{"compound": "bare (110) face of RuAl", "system": "Co atom (bonded to 5 C and Co) of intact adsorbed dicobalt hexacarbonyl tert-butylacetylene, coverage 1.00 per nm²", "method": "PBEsol ΔSCF on r²SCAN+rVV10 geometries", "remark": "its lab check passed, but had no case like this; its calibration, in a metal, may not carry over; at best metastable, as a reacted form is lower; less sure for a transition metal in a compound", "Co 2p3/2 XPS peak position on a Fermi-referenced binding-energy scale calibrated with one measured line [eV]": 780.03}
{"compound": "Lu(OH)(g) dissociating to Lu(g) and OH(g)", "method": "B2GP-PLYP-D3(BJ)//ωB97X-D3(BJ)", "remark": "not checked against measurements; an atom's spin-orbit lowering may be too small", "bond dissociation energy (BDE) at 0 K [eV]": 6.11}